Computed values

compound & space group & case & theory & remark & result \\
\hline
Ga-doped In2O3 (Ia-3, 6.25% of In sites substituted, 1.9×10²¹ cm⁻³) & - & periodic array of neutral dopants, site beside 6 O, at the undoped r2SCAN lattice, site symmetry -3, no spin-orbit coupling & r2SCAN meta-GGA & not checked against measurements; another form is close in energy, and other methods may prefer it & number of free carriers per dopant atom in the host bands 0.00 \\
amorphous InGaZnO4 generated with a cooling rate of 3 K/ps & - & O atom (bonded to 1 In, 1 Ga and 2 Zn; 2.74 Å from the defect) at an O vacancy holding one H (charge +1; as H on metal; the missing O was bonded to 2 Ga and 1 Zn; nearest metals Ga at 1.8 Å, Ga at 2.0 Å, Zn at 2.7 Å, Zn at 2.9 Å and Zn at 3.2 Å) & r2SCAN meta-GGA & not checked against measurements; a learned potential made the glass; without the cell's charged background, about 0.2 eV higher per unit of positive charge; with the core hole its sign may differ & O 1s BE shift (initial state only) vs. mean O BE of the defect-free film 0.29 eV; initial-state O 1s core-level binding energy shift relative to the same atom in the defect-free structure 0.10 eV \\
gaseous NiF(acac) & - & name: (acetylacetonato)fluoronickel & ωB97X-D3(BJ) & - & d(Ni–F) 1.761 Å; central atom–ligand distance d(Ni–O) 1.892 Å; ∠F–Ni–O 129 °; O–Ni–O valence angle 96 ° \\
third intermediate in the aqueous cleavage of the Si-O bond of SiF3-OGe(OH)3 (a cluster model of SiGe's oxide) by water & - & 3 further explicit waters, in pure water, associative path; at this point: adduct & B3LYP-D4/C-PCM & - & Si–O_LG distance (LG: leaving group) 1.839 Å \\
B4Rh8Zn5 & No. 65 & r2SCAN structure, axes c < a < b & HSE06 hybrid DFT & - & (ρ₀λ)_a, constant mean free path 20.4 ×10⁻¹⁶ Ω m²; ρ₀λ product along b (constant mean free path approximation) 34.6 ×10⁻¹⁶ Ω m²; product of bulk resistivity and electron mean free path for current along c, with constant mean free path 11.5 ×10⁻¹⁶ Ω m²; ρλ (constant λ, from direction-averaged σ) 18.2 ×10⁻¹⁶ Ω m² \\
hexafluorobutadiene adsorbed on α-quartz SiO2(0001) with 9.7 geminal silanols per nm² & - & coverage 0.70 per nm², intact & r2SCAN+rVV10 & - & closest-contact distance between adsorbate C and surface O atoms not bonded to each other 2.91 Å \\
the aqueous cleavage of the Si-Ge bond of SiH(GeH3)(OH)-GeH3 (a cluster model of SiGe) by HF2⁻ & - & 3 further explicit waters, etchant at 1 mol/L, associative path & ωB97M-V/SMD//B3LYP-D4 & this method missed its lab check & electronic energy of the reactant complex relative to the isolated reactants -40.3 kJ/mol; electronic energy of the first saddle point (Si–F bond formation) measured from the separated reactants -17.3 kJ/mol; electronic energy of INT1 (adduct) relative to the isolated reactants -27.7 kJ/mol; electronic energy of the silicon–germanium bond cleavage transition state (TS2) referenced to the infinitely separated reactants -18.7 kJ/mol; INT2 electronic energy relative to infinitely separated reactants (bond broken, new substituent on the central atom) -20.1 kJ/mol; E_elec of the Si–F bond-forming transition state TS3 relative to the sum of the isolated reactant energies -11.9 kJ/mol \\
H-passivated Si(001)-(2×1) with nonrebonded SB step edges & - & reaction SiHSiH3(g) + H* → SiH2(SiH3)* (insertion in a surface bond) at a surface Si atom at a step's edge, 4.73 nm² cell & rev-vdW-DF2//r2SCAN+rVV10 & not checked against measurements; a structure isn't fully relaxed & reaction energy from separated reactants to product -2.37 eV \\
reaction Rh(EtCp)* + H* → Rh* + EtCpH* on Rh(211) & - & EtCpH: 1-ethylcyclopentadiene & optB88-vdW//rev-vdW-DF2 & this method puts whole depositions too far uphill & ΔrE for separately adsorbed species 0.34 eV \\
gas-phase dissociative attachment (e + HfH3(SH) → SH⁻ + HfH3) & - & - & PBE0-D3(BJ)//ωB97X-D3(BJ) & not checked against measurements & Eth (thermochemical, 0 K) 2.09 eV \\
polar orthorhombic (Pca21) HfO2 with Gd on 3.12% of the cation sites and Ta on 3.12% of the cation sites & - & stress-free, one quasi-random Hf30GdTaO64 cell, single domain, axis 1 the long one and 3 along the polarization as counted from fluorite & DFT-LDA & not checked against measurements & second-order elastic constant C11 422 GPa; second-order elastic constant C22 414 GPa; second-order elastic constant C33 394 GPa; second-order elastic constant C23 140 GPa; second-order elastic constant C13 133 GPa; second-order elastic constant C12 171 GPa \\
hexagonal BN & - & Ga_B defect & HSE06 hybrid DFT & this charge state isn't settled & nearest-neighbour Ga–N distance, charge state 0 1.78 Å; off-center displacement of Ga (charge state 0) 0.95 Å; nearest-neighbour Ga–N distance, charge state -2 1.90 Å; off-center displacement of Ga (charge state -2) 1.02 Å \\